First-principles data

r²SCAN predicts that lanthanum scandium indium oxide (LaScIn2O6) (space group R-3) (uniaxial [11-20] strain of -0.8%) has a mean transverse strain of 0.243 %.